DFT results

Crystal  Space group  Case  Theory  Remark  Result
uncovered MgO(100)  -  band of the rock of CH3 bonded to Si (the highest in wavenumber of 3 such; 2 modes per cell) at the reacting site after the step SiMe3(NMe2) → SiMe3* + NMe2*, 1.4 nm² cell  r²SCAN+rVV10  not checked against measurements; the product may have lower forms  integrated IR absorption intensity per cell, polarised along the surface normal 95 km/mol
CO adsorbed on bare WC(0001), ending in W  -  coverage 1.14 per nm², intact  r²SCAN+rVV10  -  net Bader charge of the adsorbate -1.16 e; adsorption-induced work function change -0.19 eV
near-interface V_Ga, fully strained (pseudomorphic) Al0.5Ga0.5N on GaN(0001)  -  1.6 Å into the Al0.5Ga0.5N from interface 1, the Ga face, (0001), of GaN against Al0.5Ga0.5N, at a site bonded to 4 N  HISS  one site in one model; a metastable level in HSE06; a broken-symmetry spin state; the same calculation in HSE06 missed its lab check  ε(+1/0) − E_VBM, GaN 1.37 eV
Zr on S's site in free-standing monolayer 2H-MoS2  -  -  HSE06  -  thermodynamically stable charge state with the Fermi level at mid-gap 0.00 e; highest stable charge state 1 e; stable charge state, min. 0.00 e
monoclinic HfO2  P21/c  Zr on Hf's site next to interstitial Cu, in its lowest form at each charge  HSE06  not checked against measurements  hydrostatic strain-induced shift in formation energy for charge state q = +1 at ΔV/V = -1.5%, with EF at the valence band maximum 117 meV; hydrostatic strain-induced shift in formation energy for charge state q = +1 at ΔV/V = +1.5%, with EF at the valence band maximum -135 meV; formation energy at -2% (001) biaxial strain relative to the unstrained crystal, charge state +1, Fermi level at the valence band maximum 160 meV; formation energy at +2% (001) biaxial strain relative to the unstrained crystal, charge state +1, Fermi level at the valence band maximum -232 meV; formation energy change ΔE_form at the VBM for defect charge +1 (uniaxial stress ∥ [100], -1% strain) 11 meV; formation energy change ΔE_form at the VBM for defect charge +1 (uniaxial stress ∥ [100], +1% strain) -13 meV
reaction Al(CH3)3* → Al(CH3)2* + CH3* on Al-terminated γ-TiAl(110) precovered with 8.8 Cl per nm²  -  1.37 nm² cell  harmonic transition-state theory on r²SCAN+rVV10//rev-vdW-DF2  the same calculation in rev-vdW-DF2 missed its lab check on clean surfaces' barriers; the surface itself rearranges; the layer rearranges into a lower form than its reference; an adsorbed state may be short-lived; the layer has a lower arrangement that the search missed; counts from the reactant's rearranged layer; the search may have missed a lower arrangement of the layer; may include a further rebuilding of the surface; the layer is metastable; the slab's lower magnetic state isn't used  log10 of the rate constant of the forward reaction in s⁻¹ at 200 °C 6.6; log10 of the rate constant of the forward reaction in s⁻¹ at 300 °C 7.7; log10 of the rate constant of the forward reaction in s⁻¹ at 400 °C 8.5
bare Cu2O(111)  -  Cl atom (in Cl2HSi; bonded to Si, and to Cu of the surface) of reacted SiHCl3 (split into Cl2HSi (on Cu and O) and Cl (on Cu)), coverage 0.81 per nm²  r²SCAN ΔSCF on r²SCAN+rVV10 geometries  not checked against measurements; another termination may be more stable; the surface is metastable, as it has a lower form; includes a rearrangement of the slab; other products may be lower  EB(Cl 2p3/2) − EB(Cl 2p3/2, Cl bonded to Si in SiHCl3 gas) -0.91 eV; initial-state contribution to the Cl 2p3/2 core-level shift relative to Cl bonded to Si in gas-phase SiHCl3 1.15 eV; final-state component ΔE_final of the Cl 2p3/2 shift from Cl bonded to Si in SiHCl3 gas -2.06 eV
isolated slab of 6 cation layers cleaved from bulk Fm-3m fluorite CeO2 parallel to (111)  -  1×2 cell, bare, doped with 1 Hf for Ce per 102 Å² cell, dopants in the outermost cation layer  PBEsol on r²SCAN+rVV10 geometries  not checked against measurements  solution energy (taking up monoclinic HfO2 and giving off fluorite CeO2) 0.920 eV per Hf; doping-induced shift of the dopant-side vacuum level relative to the far-side vacuum level 0.03 eV
GaAs(111)B-2×2 free of foreign adsorbates  -  reaction Ga(C2H5)3(g) → Ga(C2H5)2* + C2H5* (dissociative adsorption) at two atoms of one trimer (bare As and bare As), 1.66 nm² cell  RPBE//r²SCAN+rVV10  r2SCAN+rVV10 missed its lab check on barriers; other bonds change too  energy barrier of the reverse step 0.51 eV
amorphous gallium-zinc oxide (1:5 Ga:Zn)  -  Zn atom (bonded to 4 O; 2.87 Å from the defect) at an O vacancy holding two H (charge 0; as two H on metals; the missing O was bonded to 4 Zn; nearest metals Zn at 1.6 Å, Zn at 2.1 Å, Zn at 2.1 Å, Zn at 2.7 Å and Zn at 3.5 Å)  r²SCAN  not checked against measurements; a learned potential made the glass; includes a lasting rearrangement of the glass; with the core hole its sign may differ  initial-state ΔBE(Zn 1s) vs. the Zn mean in the defect-free film -0.02 eV; initial-state Zn 1s core-level binding energy shift relative to the same atom in the defect-free structure -0.08 eV
hydroxylated α-Al2O3(0001) (15.3 bridging OH/nm²)  -  band of the bend of OH bonded to two Al (the 2nd highest in wavenumber of 4 such; 2 modes per cell) at the reacting site after the step O-H* + MoF6 → O-MoF5* + HF, 1.4 nm² cell  PBEsol  such values missed their lab check in r2SCAN+rVV10; the product may have lower forms  ω_harm (intensity-weighted mean) 824 cm⁻¹
the reaction CoH(PF3)4* → Co(PF3)4* + H* on Si-terminated CoSi2(111) precovered with 2.7 N(CH3)2 per nm²  -  1.49 nm² cell  RPBE//rev-vdW-DF2  -  transition-state energy referenced to the vapour-phase reactant 1.09 eV; transition-state energy relative to that on the clean surface, both referenced to the gas phase -0.50 eV